First-principles data

1. amorphous 96.9SiO2–3.1B2O3 (mol%): r²SCAN+rVV10 (remark: a learned potential made the glass) Cahill-Pohl lower limit to the thermal conductivity at 300 K 1.0 W m⁻¹ K⁻¹, Cahill-Pohl minimum thermal conductivity at high temperature 1.2 W m⁻¹ K⁻¹, speed of sound (longitudinal) 5.78 km/s, vT 3.41 km/s
2. amorphous 27.7In2O3–54ZnO–18.2Al2O3 (mol%): r²SCAN+rVV10 (remark: a learned potential made the glass) mass density 5.438 g/cc, modulus of elasticity 107.383 GPa, average number of nearest neighbors per cation 4.707, mean nearest-neighbour bond distance 2.012 Å, energy of formation -2.079 eV per atom